When a bilayer of MoSSe (S-Mo-Se from the bottom) on MoSSe (Se-Mo-S from the bottom) sliding from AbA BcB to AbA CaC stacking (sites labeled bottom to top, uppercase for anions and lowercase for cations) is calculated with rev-vdW-DF2 (remark: not checked against measurements), the lattice const. (fixed to the 1L value) is 3.228 Å, the change in the vacuum-to-vacuum electric potential difference, top minus bottom is 151.0 mV, the switchable vertical polarization in 2D (half the absolute difference in areal dipole density between the two states) is 0.669 pC/m, the monolayer C11^2D is 126.2 N/m and the monolayer C12^2D is 28.2 N/m.
When Sc-doped polar orthorhombic (Pca2_1) ZrO2 with Sc on 6.25% of cation sites, compensating vacancies on 1.56% and uncompensated vacancies on 1.56% of the O sites (no applied stress, random alloy modelled by one Zr30Sc2O62 SQS, single-domain, axis convention: 1 the longest axis, 3 parallel to P on the fluorite-referenced branch) is calculated with r²SCAN+rVV10, the clamped-ion term e33^(0) is 0.61 C/m², the internal-strain contribution to the piezoelectric constant e33 is -2.22 C/m² and the C33 (clamped-ion) is 414 GPa.
When ullmannite-type PdSbS (space group P213) (r2SCAN structure) is calculated with r²SCAN + Boltzmann transport with a constant mean free path (remark: not checked against measurements), the transverse orbital magnetoresistance ratio averaged over three axes for field times mean free path of 100 T nm is 1.7 %, the transverse orbital magnetoresistance ratio averaged over three axes for field times mean free path of 1000 T nm is 73 %, the orbital Δρ/ρ (B ∥ I, three-axis average, Bℓ = 100 T nm) is 0.57 % and the orbital Δρ/ρ (B ∥ I, three-axis average, Bℓ = 1000 T nm) is 16 %.
We ran rev-vdW-DF2 on the bond scission of adsorbed SiI3CH3 that gives CH3* and SiI3* on Si-terminated C54-type TiSi2(111) (remark: this method missed its lab check; only an estimate, as no saddle converged) and found that its forward activation barrier from the adsorbed reactant is 1.22 eV and its ETS − E(gas-phase reactant) is 0.54 eV.
We ran HSE06 on r²SCAN+rVV10 geometries on polar orthorhombic Hf0.5Zr0.5O2 with Si substituting for 6.25% of the cations (film orientation (111), biaxial strain -2%, one Hf15Zr15Si2O64 SQS, switching path: uniform, polar ↔ spacer layer swap) (remark: not checked against measurements; the path passes a structure below both polar states) and found that its polarisation switching barrier is 9.3 meV per formula unit.
We ran RPBE//r²SCAN+rVV10 on the reaction Mo(NtBu)2(NMe2)2 → C12H29MoN4* + H* (by C-H scission; Mo(NtBu)2(NMe2)2 = bis(tert-butylimido)bis(dimethylamido)molybdenum) on bare Pt(111) (1.07 nm² cell) (remark: not checked against measurements; its electronic state is in doubt) and found that its reaction energy to the adsorbed products, relative to the separated reactants is 0.68 eV.
We ran r²SCAN with half a core hole on an O atom (neighbours Zn at 1.93 Å (which has 4 O), In at 2.08 Å (5 O), Zn at 2.12 Å (4 O), In at 2.24 Å (6 O); 2.93 Å from the defect) at an O vacancy (charge +2; the missing O was bonded to 1 In and 3 Zn; nearest metals Zn at 2.3 Å, Zn at 2.3 Å, Zn at 2.5 Å, In at 2.5 Å and Zn at 3.0 Å) in amorphous In-Zn oxide (In:Zn = 1:1) (1 eV broadening, energy scale calibrated to ZnO's measured peak) (remark: not checked against measurements; a learned potential made the glass) and found that its maximum cross-section σ_max of the 1st of 3 O K-edge absorption peaks is 1.00 Mb, its cross section at the 2nd of 3 maxima in the O K-edge NEXAFS is 0.80 Mb and its O K-edge XAS peak height (absolute cross section, 3rd of 3 peaks) is 0.65 Mb.
When the reaction O-InMe2* + O3 → O-InMe(CH2-OOOH)* (oxidant's insertion; following O-H* + InMe3 → O-InMe2* + CH4; the grafted In is bonded to one O and one OH of the surface) on α-cristobalite SiO2(101) with 4.9 Q3 silanols (single Si-OH) per nm² (slab model with a 1.63 nm² lateral cell) is calculated with HSE06-D3(BJ)//r²SCAN+rVV10 (remark: not checked against measurements; an electron probably moves on adsorption; the surface has already gained unpaired spins), the precursor-state adsorption energy before reaction (negative = bound) is -0.44 eV.
When the 12 non-hydroxyl O atoms (those within 4 Å of the defect) at interstitial H (charge -1; as a hydroxyl; nearest metals Zn at 2.6 Å, In at 2.6 Å, Zn at 3.0 Å, In at 3.0 Å and In at 3.2 Å) in amorphous In-Ga-Zn-O (In:Ga:Zn = 5:1:3) is calculated with r²SCAN (remark: not checked against measurements; a learned potential made the glass; it may ionize in a larger cell; metals trap two of the electrons, and in HSE06 such forms are almost never as stable as charge +1; includes a lasting rearrangement of the glass; without the cell's charged background, about 0.2 eV higher per unit of positive charge), the mean initial-state chemical shift in O 1s binding energy with respect to the same sites in the defect-free host is -0.01 eV.
We ran DD-PBE0 on r²SCAN+rVV10 geometries on Ruddlesden-Popper Ba2HfO4 ((001) film at -2% biaxial strain, space group I4/mmm) (remark: not checked against measurements) and found that its computed energy gap is 5.31 eV.
We ran rev-vdW-DF2 on the surface reaction HCOOH(ads) + F(ads) → HCOO(ads) + HF(ads) on Ir(111) (remark: this method missed its lab check; a lower minimum lies just before the saddle; the top lies below the separated reactants or products) and found that its ETS − EIS, with the reactants adsorbed separately as the initial state is -0.19 eV.
We ran r²SCAN on wurtzite-type ZnO with magnesium substituted on 50% of the cation sites ((0001) film, +1% biaxial strain, Zn24Mg24O48 SQS cell, homogeneous polarization switching via the h-BN-like structure) (remark: the same calculation in r2SCAN+rVV10 missed its lab check; real films switch at far lower fields) and found that its homogeneous-switching coercive field from the path's steepest slope, forward is 16.7 MV/cm and its intrinsic coercive field from the maximum slope of the switching path, backward is 17.0 MV/cm.
When the aqueous equilibrium [Zr(H2O)8]⁴⁺ ⇌ [Zr(OH)(H2O)6]³⁺ + H2O + H⁺ is calculated with r²SCAN-D4/SMD//B3LYP-D4 with 12 explicit outer waters (remark: the same calculation in ωB97M-V/SMD missed its lab check; the method's mean absolute error on like measurements is 2.6 log units; a structure keeps a stray imaginary mode), the pKa value at 25 °C is -3.3.
We ran harmonic transition-state theory on r²SCAN+rVV10//rev-vdW-DF2 on CH2CHCH2_ad → CH2CCH2_ad + H_ad on δ-Ni2Si (100) (Ni-terminated, axes b < a < c) (remark: the same calculation in rev-vdW-DF2 missed its lab check on barriers) and found that its log10(kf/s⁻¹) at 200 °C is 2.0, its log10(kf/s⁻¹) at 300 °C is 3.9, its log10(kf/s⁻¹) at 400 °C is 5.2 and its log10 kb (s⁻¹ per site, unit coverages) at 300 °C is 8.9.
We ran PBEsol ΔSCF on r²SCAN geometries on interstitial F in bixbyite diindium trioxide (charge -1, atom: In with 6 O at 2.15 to 2.32 Å and 1 F at 2.23 Å, 2.2 Å from the defect) (remark: such values missed their lab check, which had only other elements) and found that its indium 3d core-electron binding energy minus its value at the same site in the defect-free lattice is -0.34 eV and its In 3d binding energy minus its site-averaged value in the defect-free lattice is -0.33 eV.
We ran ωB97X-D3(BJ) on gaseous SbH2I⁺ (doublet, cation of: dihydridoiodoantimony) and found that its harmonic frequency ω_1 (of 6 modes, lowest first) is 254 1/cm, its harmonic frequency ω_2 (of 6 modes, lowest first) is 491 1/cm, its harmonic frequency ω_3 (of 6 modes, lowest first) is 499 1/cm, its harmonic frequency ω_4 (of 6 modes, lowest first) is 772 1/cm, its harmonic frequency ω_5 (of 6 modes, lowest first) is 2064 1/cm and its harmonic frequency ω_6 (of 6 modes, lowest first) is 2098 1/cm.
When the reaction O-H* + WCl5 → O-WCl4* + HCl at a full inhibitor layer of aniline (bound by aniline + OH* → C6H6N* + H2O; 4.5 per nm²), less one molecule per cell, on OH-terminated amorphous Al2O3 (7.2 OH nm⁻²) (1.11 nm² of surface per supercell) is calculated with HSE06-D3(BJ)//r²SCAN+rVV10 (remark: not checked against measurements; a surface atom is drawn up, over an unknown barrier; an unconfirmed saddle; one patch of a glass that a learned potential made; the slab has a lower form), the apparent activation energy relative to the separated reactants is 1.11 eV, the Ea from the adsorbed state is 1.92 eV and the ΔE‡ shift of the TS level by the inhibitor (inhibited − uninhibited, best site on each) is 2.65 eV.
When an O atom (bonded to 4 In; 2.29 Å from the defect) at an O vacancy (charge +2; the missing O was bonded to 3 In and 1 Zn; nearest metals Zn at 1.9 Å, In at 2.3 Å, In at 2.4 Å, In at 2.6 Å and In at 3.4 Å) in amorphous In-Ga-Zn-O (In:Ga:Zn = 3:1:2) is calculated with r²SCAN (remark: such values missed their lab check; a learned potential made the glass; includes a lasting rearrangement of the glass), the oxygen-17 quadrupolar coupling C_Q is 0.91 MHz and the EFG tensor asymmetry is 0.11.
We ran PBEsol on r²SCAN geometries on the antiphase boundary on (111) in Cu3Pd (space group Pm-3m) (with a shift of 1/2[1-10]) (remark: the same calculation in r2SCAN missed its lab check) and found that its fault energy per unit area is 25.9 mJ/m².
We ran RPBE on a single Ru adatom on the Co(0001) surface whose outermost layer is one-quarter Bi (remark: the same calculation in r2SCAN+rVV10 missed its lab check on metal adatoms; the adatom is metastable, as it's lower once it enters or rearranges the surface; the added element's arrangement is assumed) and found that its ΔE_ads from the free atom (negative = exothermic) is -3.925 eV.
We ran r²SCAN+rVV10//rev-vdW-DF2 on CH2CCH adsorbed on the Ni/Si termination of NiSi(111) (remark: the same calculation in rev-vdW-DF2 missed its lab check) and found that its ΔEf [CH4(g)/H2(g) reference] is 2.93 eV.
When SiCl2SiCl3 adsorbed on Si-terminated ZrSi2(021) (axes c < a < b) is calculated with rev-vdW-DF2 (remark: this method missed its lab check), the formation energy taking HCl(g), SiH4(g) and H2(g) as reference states is -5.29 eV.
We ran r²SCAN+rVV10 on the reaction O-[C3H9Si]* + Hf(NMe2)4 → O-Hf(NMe2)3* + [C3H9Si]NMe2 (Hf(NMe2)4 = tetrakis(dimethylamido)hafnium) at a full inhibitor layer of chlorotrimethylsilane (bound by SiMe3Cl + H* → SiC3H9* + HCl; 2.5 per nm²) on amorphous HfO2 with 6.7 OH per nm² (1.19 nm² cell) (remark: not checked against measurements; one patch of a glass that a learned potential made; other bonds change too) and found that its reaction energy to the adsorbed products, relative to the separated reactants is -0.34 eV and its ΔE_rxn (separated reactants → separated products) is -0.14 eV.
When a substitutional nitrogen impurity (N_O) in amorphous In-Ga-Zn-O of composition In:Ga:Zn = 3:2:1 (on the site of the oxygen atom that had bonds of 1.82, 1.88 and 2.14 Å to Ga, Zn and In, EF at the bottom of the conduction band, with respect to ½N2 and ½O2) is calculated with HSE (remark: a learned potential made the glass; not checked against measurements, and a related check on crystals missed; one site in one model), the defect formation energy E^f[X^q] for q = +1 is 4.38 eV and the defect formation energy E^f[X^q] for q = -1 is 4.43 eV.
We ran r²SCAN+rVV10 on the monoclinic polymorph of Hf0.5Zr0.5O2 (space group P21/c) (epitaxially strained to the (111) plane of the polar phase at +3% biaxial strain, in its own lowest-energy orientation, single Hf16Zr16O64 SQS) (remark: not checked against measurements) and found that its average clamped static dielectric constant is 20.0, its static ε^S33 in the film frame, long axis at ~55° and twofold axis at ~55° to the film normal, normal within the obtuse monoclinic angle is 20.2, its mean electronic dielectric constant is 4.86, its smallest principal component of the clamped static dielectric tensor is 16.4, its intermediate principal static dielectric constant at constant strain is 20.9 and its largest principal static dielectric constant at fixed strain is 22.6.
We ran r²SCAN on O vacancy in low-density a-InGaZnO4 (density 5.24 g/cm³) (168-atom model no. 8, EF = E_CBM, chemical potential from ½O2) (remark: a learned potential made the glass; not checked against measurements) and found that its formation energy of the most stable site plus percolation barrier for migration, charge +2 is 3.93 eV.
We ran PBEsol on r²SCAN+rVV10 geometries on an isolated slab with 8 metal-atom layers built from bulk P21/c Hf0.5Zr0.5O2 in the (011) orientation (Hf and Zr alternating plane by plane, 2 surface O swapped for 2 F apiece on each side of a cell of area 38 Å²) (remark: not checked against measurements) and found that its surface energy γ (mean of both faces, relative to the crystal and free HF and H2O at 0 K) is -0.43 J m-2, its E_form referenced to monoclinic P21/c bulk and free molecular HF and H2O at 0 K is -125.4 meV per cation, its reaction energy relative to the bare film per O replaced by 2 F, consuming HF and releasing H2O (negative if favorable) is -2.330 eV and its magnitude of the vacuum potential step across the slab is 0.00 eV.
We ran HSE on amorphous indium gallium zinc oxide (In:Ga:Zn = 1:2:1 in atomic ratio) with interstitial hydrogen (avg. over sites) (remark: a learned potential made the glass; not checked against measurements; some of its traps are shallow in r2SCAN, and may ionise in a larger cell) and found that its ΔE(hydride → OH beside 2 trapped e⁻, q = -1) is -0.28 eV.
When an N atom (in C12H30HfN3; bonded to 2 C and Hf; one of 3 alike) of the adsorbed product of the step Si-H* + Hf(NEt2)4 → Si-Hf(NEt2)3* + HNEt2 on Si(100)-(2×1), with one H on each dimer atom (coverage 0.85 per nm²) is calculated with HSE06 ΔSCF on r²SCAN+rVV10 geometries (remark: its lab check passed, but had no case like this; the product may have lower forms), the nitrogen 1s ionisation energy referred to the adsorbate-free surface's vacuum level after calibration against a single measured line is 402.64 eV.
When the reaction Ru(EtCp)(dmpd)* → Ru(EtCp)* + dmpd* on Ru(0001) precovered with 1.3 (EtCp) per nm² (1.59 nm² cell, dmpd: 2,4-dimethylpentadienyl) is calculated with harmonic transition-state theory on RPBE//rev-vdW-DF2 (remark: only an estimate, as no saddle converged; may be too fast, as any rise to the separated fragments isn't counted; the reactant is unbound in this method, so this means little), the log10(kf/s⁻¹) at 200 °C is -11.9, the log10(kf/s⁻¹) at 300 °C is -7.4 and the log10(kf/s⁻¹) at 400 °C is -4.2.
When Pca2_1 Hf0.5Zr0.5O2:Nb with 12.5% Nb and 3.12% charge-compensating vacancies, both on the cation sublattice (mechanically free, single SQS configuration Zr14Hf13Nb4O64, uniform polarization flip, spacer layers turn polar and polar layers turn into spacers) is calculated with HSE06 on r²SCAN+rVV10 geometries (remark: the band's highest image may be no saddle), the computed energy gap (at the transition state) is 4.55 eV.
When 2H-MoTe2 (P63/mmc) with Ta on 3.12% of the Mo sites (4.1×10²⁰ cm⁻³) (bulk layered crystal, periodic array of neutral dopants, at the undoped r2SCAN+rVV10 lattice, no spin-orbit coupling) is calculated with TASK on r²SCAN+rVV10 geometries (remark: not checked against measurements; the mass is rough, as the band is strongly mixed), the relative band velocity at EF (doped/undoped, with the dopant-array band-folding correction) is 1.01.